Simulation summary

α-aluminum orthoarsenate by r²SCAN+rVV10 → energy of formation -2.21 eV per atom [expt.: formation enthalpy = -1431.1 kJ/mol, or -2.4721 eV/atom (298.15 K)]
tetragonal magnesium germanium diphosphide (space group I4̄2d, tetragonal) by r²SCAN → energy of formation -0.40 eV per atom
Lu3Pd2In3 (space group P-62m) by r²SCAN → energy of formation -0.78 eV per atom
orthorhombic BaLaSi₂ (space group Cmcm, orthorhombic) by r²SCAN → energy of formation -0.69 eV per atom
monoclinic Mn₄FeGa (space group C2/m, monoclinic) by r²SCAN → energy of formation -0.11 eV per atom
orthorhombic Sc₂Sn (space group Pnma, orthorhombic) by r²SCAN → energy of formation -0.63 eV per atom
calcium-ferrite-type CaGa₂O₄ (space group Pnma, orthorhombic) by r²SCAN → energy of formation -2.45 eV per atom
orthorhombic CaLaI₅ (space group Cmcm, orthorhombic) by r²SCAN+rVV10 → energy of formation -1.77 eV per atom